Simulation summary

Q: What does B2GP-PLYP-D3(BJ)//ωB97X-D3(BJ) give for the ZrF₂ + O channel of gas-phase ZrOF₂ dissociation (remark: not checked against measurements; a ground state's spin is unsure)?
A: The bond dissociation energy (BDE) at 0 K is 7.59 eV.

Q: What does transition-state theory with Eckart tunneling on ωB97M-V//ωB97X-D3(BJ) give for the silylation channel of the gas-phase SiCl(CH₃)₃ + SiH₄ reaction leading to CH₃SiCl(CH₃)SiH₃ + CH₄ (remark: not checked against measurements)?
A: The log10(k∞/k_coll) at 100 °C is -47.8, the log10(k∞/k_coll) at 200 °C is -38.7, the log10(k∞/k_coll) at 300 °C is -32.7 and the log10(k∞/k_coll) at 400 °C is -28.4.